Task: estimate the DFT (r2SCAN) result for ordered MgIn0.5Al0.5 (I4/mmm, tetragonal).
Answer: lightness in the CIE L*a*b* color space 93, CIE 1976 a* coordinate 0.00, CIE 1976 b* coordinate -2 and CIELAB chroma 2

Q: What does DFT (r2SCAN) give for K5H4Cl (R-3m, rhombohedral)?
A: The E above hull is 10 meV per atom, the cohesive energy of the solid is 2.16 eV per atom and the crystallographic density Dx is 1.59 g/cm^3.

Task: estimate the DFT (r2SCAN) result for Cd5Ac (P6/mmm, hexagonal).
Answer: Ac 6d orbital occupancy per atom 3.1, centroid of the occupied Ac 6d PDOS (EF = 0) -1.97 eV, Ac 5f orbital occupancy per atom 0.5, centroid of the occupied Ac 5f PDOS (EF = 0) -2.46 eV, Cd 4d orbital occupancy per atom 10 and centroid of the occupied Cd 4d PDOS (EF = 0) -9.36 eV

Q: What does r²SCAN shifted to the HSE06 gap give for Cs3In3P4O16 (C2/c, monoclinic)?
A: The b-axis refractive index at 589 nm is 1.64, the refractive index at 589 nm at 27° to the c axis is 1.65 and the index of refraction at 589 nm along a principal axis tilted 26° from a is 1.67.

Q: What does hybrid DFT (HSE06) give for SnBeAg2S4 (I-4, tetragonal)?
A: The calculated minimum vertical gap between the valence and conduction bands is 2.08 eV, the calculated energy gap including spin-orbit interaction is 2.07 eV and the calculated smallest direct gap including spin–orbit coupling (SOC) is 2.07 eV.

Task: estimate the r²SCAN shifted to the HSE06 gap result for Nb2Ba2O7 (Cmc2_1, orthorhombic).
Answer: n∞ 2.08, optical permittivity ε_opt 4.32, refractive index at 589 nm 2.13, birefringence in the long-wavelength limit 0.053, birefringence (λ = 589 nm) 0.057 and V-number 29

Q: What does DFT (r2SCAN) give for CaScZrIr2 (I-4m2)?
A: The calculated band gap is 0.00 eV.

Q: What does DFT (r2SCAN) give for AuRhV6 (Pm-3, cubic)?
A: The imaginary part of the interband dielectric function at 3 eV is 17 and the imaginary part of the interband dielectric function at 5 eV is 8.5.